{"formula": "Cu3 O5 Sr2", "sg": "Cmmm, no. 65", "xc": "HSE06 hybrid DFT", "remark": "doubtful: it includes the strain energy of another functional's geometry", "enthalpy of formation [eV atom⁻¹]": -1.42}
{"formula": "Ni3 Zn4", "sg": "P6_3/m, no. 176", "xc": "SG4", "DOS within ~0.4 eV of EF [states/eV per atom]": 0.579}
{"formula": "Ir1 Si2 Ti2 (100)", "sg": "P4/mbm, no. 127", "case": "film thickness 9.1 Å", "xc": "HSE06 hybrid DFT", "remark": "doubtful: it includes the strain energy of another functional's geometry", "surface energy per unit area [J m-2]": 2.45}
{"formula": "Ti2C (dititanium carbide)", "sg": "P-3m1, no. 164", "case": "neutral Ti self-interstitial (Ti_i), calculated in a cell of 27 atoms", "xc": "DFT-LDA", "DOS within ~0.4 eV of EF [states/eV per atom]": 0.922}
{"formula": "Fe3Ge", "sg": "Pm-3m", "case": "Cu substituting for Ge, 1 in 8", "xc": "SOGGA", "DOS within ~0.4 eV of EF [states/eV per atom]": 0.782, "spin polarisation near the Fermi level [%]": -46.03, "largest single-site spin moment (m_max) [μ_B]": 2.282}
{"formula": "Bi1 Zr1 (001)", "sg": "P4/nmm, no. 129", "case": "film thickness 12.6 Å", "xc": "DFT (PBEsol)", "surface energy per unit area [J m-2]": 0.33}
{"formula": "Ir1 V3 Zr2", "sg": "R-3m, no. 166", "xc": "DFT (PBEsol)", "G_Hill [GPa]": 69.97, "isotropic Young's modulus in the Voigt–Reuss–Hill (VRH) scheme [GPa]": 187.1, "C11 [GPa]": 268.1, "C12 [GPa]": 133.8, "C13 [GPa]": 156.4, "C33 [GPa]": 303.4}
{"formula": "Ba2NiO4", "sg": "I4/mmm", "case": "(001) surface, 19.3 Å film", "xc": "WC", "DOS within ~0.2 eV of EF [states/eV per atom]": 1.095}